First-principles data

Q: What does BEEF-vdW give for Ti2HfN2 (Immm)?
A: The average DOS within approximately ±0.2 eV of the Fermi level is 0.407 states/eV per atom.

Q: What does r2SCAN meta-GGA give for Sc substituting for Ca in CaZnPtGe2 (I-4m2) (1 in 5)?
A: The a-axis lattice constant is 4.128 angstrom, the lattice parameter c is 10.68 angstrom, the mean distance between the dopant and its 16 nearest neighbours is 3.256 angstrom and the per-atom volume change ΔV/V_0 is -1.905 %.

Q: What does r2SCAN meta-GGA give for LaCuO3 (R-3c)?
A: The average DOS within approximately ±0.4 eV of the Fermi level is 0.238 states/eV per atom.

Q: What does r²SCAN+D3(BJ)-ATM give for the (100) surface of Cd2ZnSeTe2 (Cmc21) (13.2 Å film)?
A: The specific surface energy is 0.36 J/m².

Task: estimate the MS-PBEl result for a Ti substitutional on Zr (8-fold site) in Ir3Zr5 (P63/mcm) (1 out of 20).
Answer: average DOS within approximately ±0.4 eV of the Fermi level 0.858 states/eV per atom

Q: What does r2SCAN meta-GGA give for a W substitutional on Ti in tialite (aluminum titanate) (1 out of 6) (remark: doubtful: differences from other cells or methods may come from unequal k-meshes, smearings or other settings)?
A: The largest on-site spin moment is 0.922 μ_B.

Task: estimate the EAM (force field) result for Pt2Co3Cu3 (C222) (remark: doubtful: the cell and its end members may not have kept one structure).
Answer: E_mix (ref. PtCu3 and PtCo3, both I4/mmm) -0.137 meV/atom

Task: estimate the TM result for a neutral Pt vacancy (site 3 of 4) in Pt9Sc2Y (P4/mmm) (24-atom simulation cell, with respect to the elemental phases) (remark: doubtful: it includes the strain energy of another functional's geometry).
Answer: formation energy 2.68 eV